Sc₃Rh₇P₄ in C2/m, neutral missing P atom (5-fold site), cell size N_atoms = 28 by DFT (PBEsol) -> near-Fermi-level density of states (DOS, window half-width ≈ 0.4 eV) 0.500 states/eV per atom
In₄Al₃As₄Sb₃ in Cm, Sn atom occupying an Al lattice site (next to 3 As and 1 Sb), on 1 of 9 sublattice sites by DFT (r2SCAN) (remark: doubtful: the k-mesh, or the interpolation on it, may be too coarse) -> mean dopant-site bond length (CN = 4) 2.808 Å
Y₂P₂TeSe in P1̄ by DFT (PBEsol) -> average nearest-neighbor distance around Te (CN = 5) 3.013 Å
YbAuIn in P6̄2m by EV93 (remark: doubtful) -> near-Fermi-level density of states (DOS, window half-width ≈ 0.2 eV) 0.551 states/eV per atom
AgP₃O₈(110) in C2/m, thickness t = 4.1 Å by DFT (PBEsol) -> IP 6.94 eV
URuB₄ in Cmmm, neutral missing U atom, relative to the pure elements, supercell of 24 atoms by BEEF-vdW (remark: doubtful: it includes the strain energy of another functional's geometry) -> formation enthalpy 4.15 eV
CoPdHf₃Si₄ in Cm by DFT-LDA (remark: doubtful: it includes the strain energy of another functional's geometry) -> formation energy -0.81 eV per atom
LiIO3 in P3, Cd substituting for Li, 1 in 6 by DFT (PBEsol) -> substitutional energy 3.84 eV